Computed values

[AM05] Sc3GaAl2N6 in Pm, neutral Sc-on-Al antisite (site 2 of 2), 24-atom cell, from the pure elements (remark: doubtful: it includes the strain energy of another functional's geometry): formation enthalpy = -1.54 eV